Simulation summary

Calculations on RbHgAsSe3 (#11) with r2SCAN+rVV10 yield a volume of 28 Å³/atom.
With r2SCAN+rVV10, we obtain for cesium rubidium plutonium bromide (CsRbPuBr6) (#163) a volume of 43 Å³/atom.
With r2SCAN+U, we obtain for cesium zinc plutonium chloride (CsZnPuCl6) (#149) a volume of 35 Å³/atom.
Calculations on MnPtAuZn intermetallic (#119) with r2SCAN yield a volume of 15 Å³/atom.
Calculations on SrCa5Pd6 intermetallic (#71) with r2SCAN yield a volume of 22 Å³/atom.
With r2SCAN+rVV10, we obtain for potassium barium oxide (KBa2O) (#67) a volume of 55 Å³/atom.
With r2SCAN, we obtain for ZrTi3Nb intermetallic (#12) a volume of 19 Å³/atom.
With r2SCAN+rVV10, we obtain for SbH2Cl6 (#15) a volume of 24 Å³/atom.
With r2SCAN, we obtain for Er(BH4)3 (#226) a volume of 10 Å³/atom.
Calculations on AuIr2Te4 (Fd-3m) with r2SCAN+rVV10 yield a volume of 25 Å³/atom.
Calculations on Ba2IrPdGa6 (R-3m) with r2SCAN yield a volume of 22 Å³/atom.
Calculations on Fr2TlAsCl6 (#225) with r2SCAN+rVV10 yield a volume of 32 Å³/atom.
Calculations on La2TiPd3Ge4 (P-4m2) with r2SCAN yield a volume of 20 Å³/atom.
With r2SCAN, we obtain for Mg3Rh4In intermetallic (#166) a volume of 15 Å³/atom.
Calculations on PaRu3Ga2 (P-3m1) with r2SCAN yield a volume of 16 Å³/atom.
Calculations on Zr2Cu5Zn5 intermetallic (#47) with r2SCAN yield a volume of 14 Å³/atom.
Calculations on CaPd4In2Ga (R-3m) with r2SCAN yield a volume of 18 Å³/atom.
With r2SCAN+rVV10, we obtain for RbPu2SbS8 (Cm) a volume of 25 Å³/atom.
Calculations on rhodium titanium antimonide (Rh2TiSb) (#139) with r2SCAN yield a volume of 16 Å³/atom.
Calculations on SrMgAu2Al2 intermetallic (#164) with r2SCAN yield a volume of 22 Å³/atom.
Calculations on ZnIn5Ga4 intermetallic (#12) with r2SCAN yield a volume of 22 Å³/atom.
Calculations on Mn2Au6In intermetallic (#12) with r2SCAN yield a volume of 18 Å³/atom.
With r2SCAN, we obtain for copper zinc silicide (Cu2ZnSi) (#166) a volume of 12 Å³/atom.
Calculations on potassium thallium iodide (KTl2I3) (#71) with r2SCAN+rVV10 yield a volume of 42 Å³/atom.